Computed values

chalcopyrite CdSnP2 (space group I-42d) by r2SCAN => atomic volume 25.5 Å3/atom
GeSn (space group C2/m) by r2SCAN (remark: doubtful: it relaxed to a cell whose proportions differ from the given one's by over 8%) => atomic volume 23.3 Å3/atom